Formula & Method & Remark & E_th (thermochemical, 0 K) [eV] \\
\hline
reaction HCOF(g) + e⁻ → HCO⁺(g) + F⁻(g) + e⁻ & r2SCAN-D4//ωB97X-D3(BJ) & not checked against measurements & 10.28 \\